TaN [Fm$\bar{3}$m], isolated [100] nanowire with a diameter of 0.99 nm, made, modeled as a periodic Ta$_{16}$N$_{16}$ cell of 32 atoms / DFT (r2SCAN) (remark: this method missed its lab check on elements' work functions; magnetic here, unlike the bulk, perhaps spuriously) / WF: 3.23 eV
TiSi2 [Fddd], free-standing 1.07 nm thick (001) film, with a the shortest axis and c the longest, 5 atomic layers, with 5.1 Cl atoms/nm² adsorbed in an ordered layer on the top face / PBEsol on rescaled r2SCAN geometries (remark: this method missed its lab check on elements' work functions) / average work function of the top and bottom surfaces: 4.62 eV
HfSi$_{2}$ [Cmcm], substrate-free layer, 1.7 nm thick, parallel to the (010) plane, 11 atomic layers thick, Si surface and Hf subsurface layers on each side, 2.10 Å apart before relaxation / DFT (r2SCAN) (remark: this method missed its lab check on elements' work functions) / WF: 5.36 eV
Ni$_{2}$Al$_{3}$ [P$\bar{3}$m1], isolated [2$\bar{1}$$\bar{1}$0] nanowire with a diameter of 1.15 nm, made, modeled as a periodic Al$_{19}$Ni$_{12}$ cell of 31 atoms / RPBE on rescaled r2SCAN geometries (remark: this method missed its lab check on elements' work functions) / WF: 4.12 eV